Computed values

Cs2PtIClBr2 (Pm); DFT-HSE06; formation enthalpy -1.39 eV per atom
MgPbSnSe3 (P3m1); DFT-r2SCAN; formation enthalpy -0.80 eV per atom